First-principles data

crystal, space group, system, functional, result, expt.
Co3TaLi4O8, R-3m, uniaxially strained by -1.5% along [0001], DFT (PBEsol), lattice parameter a 5.841 Å; c 14.45 Å; D_calc 5.991 g/cm^3; average nearest-neighbor distance 2.021 Å; minimum first-shell distance around Li 2.060 Å; largest Li–ligand distance in the first coordination shell 2.152 Å, -
α-Zn3P2, P42/nmc, -1% biaxial strain in the (001) plane, DFT (PBEsol), lattice parameter a 7.902 Å; c 11.33 Å; D_calc 4.845 g/cm^3; average nearest-neighbor distance 2.338 Å; minimum first-shell distance around P 2.312 Å; largest P–ligand distance in the first coordination shell 2.541 Å, "unstrained Zn3P2 (tetragonal D5_9 type, P42/nmc): density 4.55 g/cm³; unstrained Zn3P2 (tetragonal, P42/nmc): a = 8.1, c = 11.45 Å"
CoAgMgF6, P-31c, -, PBE+U, lattice parameter a 5.399 Å; c 8.973 Å, -
t-hafnium dioxide, -, -2% biaxial strain parallel to (001), DFT (PBE), lattice parameter a 3.517 Å; c 5.278 Å; D_calc 10.71 g/cm^3; average nearest-neighbor distance 2.043 Å; minimum first-shell distance around O 2.043 Å; largest O–ligand distance in the first coordination shell 2.043 Å, unstrained HfO2 (phase not stated): density 10.2 g/cm³
WPF, P-6m2, pressurized to 1 GPa, PBE+D3(BJ), lattice parameter a 2.807 Å; c 12.72 Å; D_calc 8.950 g/cm^3; average nearest-neighbor distance 2.411 Å; minimum first-shell distance around P 2.520 Å; largest P–ligand distance in the first coordination shell 2.807 Å, -
VWO4, Cmmm, -, DFT (PBE), lattice parameter a 6.644 Å; cell parameter along the b axis 6.854 Å; c 2.862 Å; D_calc 7.613 g/cm^3; average nearest-neighbor distance 1.967 Å; minimum first-shell distance around O 1.942 Å, -
manganese dibromide, C2/m, -, rev-vdW-DF2, lattice parameter a 6.626 Å; cell parameter along the b axis 3.822 Å; c 6.208 Å; D_calc 4.536 g/cm^3; average nearest-neighbor distance 2.673 Å; lattice angle β of the conventional cell 90.23 deg, "MnBr2 (P-3m1): density 4.385 g/cm³ (298 K, specific gravity 25/4 C)"
ilmenite FeTiO3, -, +2% biaxial strain parallel to (0001), DFT (PBE), lattice parameter a 5.192 Å; c 13.82 Å; D_calc 4.685 g/cm^3; average nearest-neighbor distance 1.956 Å; minimum first-shell distance around Ti 1.925 Å; largest Ti–ligand distance in the first coordination shell 2.110 Å, "unstrained FeTiO3 (R-3): density 4.72 g/cm³; unstrained FeTiO3 (ilmenite, R-3): a = 5.082, c = 14.027 Å"
Nb2TaZr2N5, Imm2, -, r2SCAN meta-GGA, lattice parameter a 3.162 Å; cell parameter along the b axis 4.454 Å; c 15.97 Å; D_calc 9.145 g/cm^3; average nearest-neighbor distance 2.215 Å; minimum first-shell distance around N 2.174 Å, -
K2GeBr6, P4/mnc, -, r2SCAN meta-GGA, lattice parameter a 7.200 Å; c 10.84 Å; D_calc 3.725 g/cm^3; average nearest-neighbor distance 2.706 Å; minimum nearest-neighbour distance for K 3.443 Å, -
CuPt, P3m1, -, r2SCAN meta-GGA, lattice parameter a 2.706 Å; c 12.92 Å; D_calc 15.72 g/cm^3; average nearest-neighbor distance 2.589 Å; minimum first-shell distance around Pt 2.629 Å; largest Pt–ligand distance in the first coordination shell 2.905 Å, "CuPt (rhombohedral mineral, R-3m): density 15.63 g/cm³ (calculated from X-ray cell)"
germanium difluoride, Pnma, -, rev-vdW-DF2, lattice parameter a 8.329 Å; cell parameter along the b axis 5.313 Å; c 4.326 Å; D_calc 3.838 g/cm^3; average nearest-neighbor distance 1.904 Å; minimum nearest-neighbour distance for Ge 1.859 Å, "GeF2 (orthorhombic, P212121): density 3.64 g/cm³ (298 K)"
HgZnAl6, P4/mmm, -1.2% biaxial strain in the (110) plane, r2SCAN meta-GGA, lattice parameter a 4.050 Å; c 8.011 Å; D_calc 5.407 g/cm^3; average nearest-neighbor distance 2.793 Å; minimum first-shell distance around Zn 2.779 Å; largest Zn–ligand distance in the first coordination shell 2.894 Å, -
Ir2FeMoB2, Pmn2_1, +1% biaxial strain parallel to (010), DFT (PBEsol), lattice parameter a 3.369 Å; cell parameter along the b axis 6.008 Å; c 6.725 Å; D_calc 13.61 g/cm^3; average nearest-neighbor distance 2.249 Å; minimum first-shell distance around Ir 2.141 Å, -
Nb3TaAs2P2, Cm, uniaxially strained by -0.8% along [010], DFT (PBE), lattice parameter a 12.10 Å; cell parameter along the b axis 3.376 Å; c 6.847 Å; D_calc 8.303 g/cm^3; average nearest-neighbor distance 2.559 Å; minimum first-shell distance around As 2.611 Å, -
Pb2ZrSnO6, Amm2, -2.25% biaxial strain in the (100) plane, DFT (PBEsol), lattice parameter a 4.193 Å; cell parameter along the b axis 8.025 Å; c 8.116 Å; D_calc 8.759 g/cm^3; average nearest-neighbor distance 2.118 Å; minimum first-shell distance around O 1.973 Å, -